Simulation summary

- TaPt5Si (P4/mmm), (001) surface: RPBE (remark: on (001), nearest to Pt) barrier to splitting gaseous H2 in RPBE 0.88 eV, transition-state energy for splitting H2 in RPBE 0.88 eV, energy of H2's fragments side by side in RPBE 0.20 eV
- LaCoGaGe2 (I4mm), (100) surface: RPBE barrier to splitting gaseous H2 in RPBE 0.49 eV, barrier to splitting adsorbed H2 in RPBE 0.97 eV, transition-state energy for splitting H2 in RPBE 0.49 eV, adsorption energy of whole H2 in RPBE -0.47 eV, energy of H2's fragments side by side in RPBE 0.15 eV
- AcPtIn (P-62m), (11-21) surface: RPBE barrier to splitting gaseous H2 in RPBE 0.34 eV, transition-state energy for splitting H2 in RPBE 0.34 eV, energy of H2's fragments side by side in RPBE -0.16 eV
- ZrAgAu (Cmcm), (001) slab: RPBE barrier to splitting gaseous H2 in RPBE 0.41 eV, barrier to splitting adsorbed H2 in RPBE 0.60 eV, transition-state energy for splitting H2 in RPBE 0.41 eV, adsorption energy of whole H2 in RPBE -0.19 eV, energy of H2's fragments side by side in RPBE 0.09 eV
- LaCu2Ge2 (I4/mmm), (103) surface: RPBE barrier to splitting gaseous H2 in RPBE 0.66 eV, transition-state energy for splitting H2 in RPBE 0.66 eV, energy of H2's fragments side by side in RPBE 0.38 eV